Calculations on O14 P4 Pb1 Pd1 Si1 in P2₁/m with r²SCAN+rVV10 yield a maximum n⁷p²/(ρv) for Brillouin scattering of 329 10⁻⁹ m² s/kg, a mean refractive index change per unit pressure of 10.88 10⁻³ per GPa, a maximum stress-optic coefficient of 5.84 per TPa and a max. AOFM for longitudinal acoustic waves of 9.81 10⁻¹⁵ s³/kg.
Calculations on Cs1 H3 Se10 Si4 in P1 with r²SCAN+rVV10 yield a maximum n⁷p²/(ρv) for Brillouin scattering of 1648.9 10⁻⁹ m² s/kg, a mean refractive index change per unit pressure of 117.46 10⁻³ per GPa, a maximum stress-optic coefficient of 51.51 per TPa and a max. AOFM for longitudinal acoustic waves of 252.4 10⁻¹⁵ s³/kg.
Calculations on Cs3Cd2Cl7 in I4/mmm with r²SCAN+rVV10 yield a maximum n⁷p²/(ρv) for Brillouin scattering of 190.3 10⁻⁹ m² s/kg, a mean refractive index change per unit pressure of 16.07 10⁻³ per GPa and a max. AOFM for longitudinal acoustic waves of 12.1 10⁻¹⁵ s³/kg.
With r²SCAN+rVV10, we obtain for As1 Ba2 Cl1 in I4₁/amd a maximum n⁷p²/(ρv) for Brillouin scattering of 3109 10⁻⁹ m² s/kg, a mean refractive index change per unit pressure of 65.16 10⁻³ per GPa, a maximum stress-optic coefficient of 35.73 per TPa and a max. AOFM for longitudinal acoustic waves of 263.44 10⁻¹⁵ s³/kg.
Calculations on Br3 Ge1 Li1 in Pna2₁ with r²SCAN+rVV10 yield a maximum n⁷p²/(ρv) for Brillouin scattering of 2824.3 10⁻⁹ m² s/kg, a mean refractive index change per unit pressure of 68.76 10⁻³ per GPa, a maximum stress-optic coefficient of 58.49 per TPa and a max. AOFM for longitudinal acoustic waves of 208.7 10⁻¹⁵ s³/kg.
Calculations on Br3 Cl3 Cs2 in R3m with r²SCAN+rVV10 yield a maximum n⁷p²/(ρv) for Brillouin scattering of 1142 10⁻⁹ m² s/kg, a mean refractive index change per unit pressure of 51.25 10⁻³ per GPa, a maximum stress-optic coefficient of 54.2 per TPa and a max. AOFM for longitudinal acoustic waves of 110.81 10⁻¹⁵ s³/kg.
With r²SCAN+rVV10, we obtain for H6 Li4 Os1 in R-3c a maximum n⁷p²/(ρv) for Brillouin scattering of 382.9 10⁻⁹ m² s/kg, a mean refractive index change per unit pressure of 27.22 10⁻³ per GPa, a maximum stress-optic coefficient of 17.7 per TPa and a max. AOFM for longitudinal acoustic waves of 16.71 10⁻¹⁵ s³/kg.
Calculations on Cs₂O₂ (cesium peroxide) in Immm with r²SCAN+rVV10 yield a maximum n⁷p²/(ρv) for Brillouin scattering of 205.2 10⁻⁹ m² s/kg, a mean refractive index change per unit pressure of 17.06 10⁻³ per GPa and a max. AOFM for longitudinal acoustic waves of 22.9 10⁻¹⁵ s³/kg.
Calculations on Ca₂NF (calcium nitride fluoride) in R-3m with r²SCAN+rVV10 yield a maximum n⁷p²/(ρv) for Brillouin scattering of 229.8 10⁻⁹ m² s/kg, a mean refractive index change per unit pressure of 3.53 10⁻³ per GPa, a maximum stress-optic coefficient of 6.7 per TPa and a max. AOFM for longitudinal acoustic waves of 2.49 10⁻¹⁵ s³/kg.
With r²SCAN+rVV10, we obtain for Cl1 F2 Li1 in C2/c a maximum n⁷p²/(ρv) for Brillouin scattering of 809 10⁻⁹ m² s/kg, a mean refractive index change per unit pressure of 33.07 10⁻³ per GPa, a maximum stress-optic coefficient of 47.7 per TPa and a max. AOFM for longitudinal acoustic waves of 43.17 10⁻¹⁵ s³/kg.
With r²SCAN+rVV10, we obtain for LiAgBr2 in I41/amd a maximum n⁷p²/(ρv) for Brillouin scattering of 533.2 10⁻⁹ m² s/kg, a mean refractive index change per unit pressure of 15.55 10⁻³ per GPa, a maximum stress-optic coefficient of 21.9 per TPa and a max. AOFM for longitudinal acoustic waves of 24.41 10⁻¹⁵ s³/kg.
With r²SCAN+rVV10, we obtain for RbBr₃ (rubidium tribromide) in Pnma a maximum n⁷p²/(ρv) for Brillouin scattering of 2247 10⁻⁹ m² s/kg, a mean refractive index change per unit pressure of 66.49 10⁻³ per GPa, a maximum stress-optic coefficient of 126.04 per TPa and a max. AOFM for longitudinal acoustic waves of 204.15 10⁻¹⁵ s³/kg.